Computed values

intermetallic Ca4NiPd3Zn2 (C2); AM05 (remark: doubtful: it includes the strain energy of another functional's geometry); E_form: -0.50 eV per atom
Mg2SnZnO4 (magnesium tin zinc oxide) (P2/m); DFT-HSE06; E_form: -1.76 eV per atom
Fr2PtF5 (francium platinum fluoride) (P4/mmm); r2SCAN+rVV10 (remark: doubtful: it includes the strain energy of another functional's geometry); E_form: -2.31 eV per atom
SrMgSi (Pnma); DFT-PBEsol; E_form: -0.43 eV per atom
ZnCuSi2O6 (P3m1); DFT-r2SCAN; E_form: -1.69 eV per atom
intermetallic Lu3RuGa2Zn3 (P-62m); SOGGA; E_form: -0.41 eV per atom
Mn3Co4Ge (manganese cobalt germanide) (P4/mmm); SevenNet-l3i5 (machine-learned potential) (remark: doubtful: it relaxed to a cell whose proportions differ from the given one's by over 8%); E_form: -0.07 eV per atom
intermetallic ScAgAlSn (Pmmm); DFT (LDA); E_form: -0.45 eV per atom
Sr2PtHg (R3m); DFT-r2SCAN; E_form: -0.59 eV per atom
Zr3SnN (zirconium tin nitride) (Cmcm); DFT (LDA) (remark: doubtful: it includes the strain energy of another functional's geometry); E_form: -1.26 eV per atom
Mn2Mo2Cr3Ru (Pmmm); DFT-PBEsol (remark: doubtful); E_form: 0.12 eV per atom
Hf2WV2Se10 (hafnium tungsten vanadium selenide) (P-3m1); DFT (LDA) (remark: doubtful); E_form: -0.83 eV per atom